Computed values

When IrGeAs in P2$_{1}$/c is calculated with r2SCAN, the ΔE$_{f}$ is -0.41 eV atom⁻¹.